Computed values

K2Cu2USe4 (C2/m) was studied in r²SCAN+rVV10, where its electron band mass equals 11.00 m_e.

tetragonal K₄PaPu₃O₁₂ (I4/mmm, #139) was studied in r2SCAN, where its absolute local spin moment on Pu including SOC equals 2.64 μB and its net spin magnetisation including spin-orbit coupling equals 2.84 μB per formula unit.

orthorhombic Ag₃PO₄ (Pmn2₁, #31) was studied in r2SCAN, where its electron DOS effective mass equals 0.48 m_e, its effective density of states in the conduction band at room temperature equals 8.3e+18 cm^-3, its energy separation to the next conduction band equals 2.49 eV, its effective mass of holes equals 2.6 m_e, its hole DOS mass m_dh equals 8.4 m_e and its 300 K effective density of valence-band states N_V equals 6.1e+20 cm^-3.

Within r2SCAN, rhombohedral ZrTi₂Ni₉ (R3m, #160) is found to have a calculated bandgap of 0.00 eV.

trigonal SrMgCu₂Ga₂ (P-3m1, #164) was studied in r2SCAN, where its minimum copper–gallium bond distance d_min equals 2.48 angstrom, its minimum magnesium–copper bond distance d_min equals 2.76 angstrom and its minimum strontium–gallium bond distance d_min equals 3.35 angstrom.

Within r2SCAN, monoclinic Ba₂InGe₃ (Cm, #8) is found to have an elastic stiffness C11 of 70.4 GPa, an elastic stiffness C12 of 40.0 GPa, an elastic stiffness C13 of 13.4 GPa, an elastic stiffness C22 of 82.1 GPa, an elastic stiffness C23 of 12.4 GPa and an elastic stiffness C33 of 107 GPa.

hexagonal YScRh (P-62m, #189) was studied in r2SCAN, where its ε_2^inter(3 eV) equals 12 and its ε_2^inter(5 eV) equals 6.8.

Within r2SCAN, tetragonal Sc₃Ru₄Ga (P4/mmm, #123) is found to have a calculated bandgap of 0.00 eV.

trigonal BiGaAsO₆ (P-31c, #163) was studied in r2SCAN, where its 450 nm reflectance equals 18 %, its 550 nm reflectance equals 17 %, its 633 nm reflectance equals 17 % and its 650 nm reflectance equals 16 %.

triclinic BaCrSn₂Cl₈ (P-1, #2) was studied in r²SCAN+U+rVV10, where its absolute local spin moment on Cr including SOC equals 3.47 μB.

Within r2SCAN, hexagonal NdZnTl (P6₃/mmc, #194) is found to have a density of states at the Fermi energy including spin-orbit interaction of 0.40 per eV per atom.

Within r²SCAN+rVV10, monoclinic C₁₃H₁₅N₃O₃ (Cc, #9) is found to have an electron m* at 17° relative to the c axis of 4.2 m_e, an electron effective mass along the b axis of 12 m_e and an electron mass in a direction 17° away from the perpendicular to the b–c plane of 16 m_e.

orthorhombic Ta₄NbB₆ (Cmmm, #65) was studied in r2SCAN, where its elastic stiffness C44 equals 258 GPa, its elastic stiffness C55 equals 270 GPa and its elastic stiffness C66 equals 214 GPa.

Ba2(H2PO3)2(C2O4) (C2/c) was studied in r²SCAN+rVV10, where its hole mass parallel to the c-axis equals 2.7 m_e, its hole effective mass perpendicular to the bc plane equals 31 m_e and its hole effective mass along the b axis equals 38 m_e.

Within r2SCAN, monoclinic La₂IrAuGa (P2₁/m, #11) is found to have an elastic stiffness C46 of 5.3 GPa.

Within r2SCAN, orthorhombic Na₄(SeO₄)₂·3H₂O (Fdd2, #43) is found to have a principal component of the electric field gradient at the selenium site of -1.11 ×10²¹ V/m² and a quadrupole asymmetry parameter for selenium of 0.92.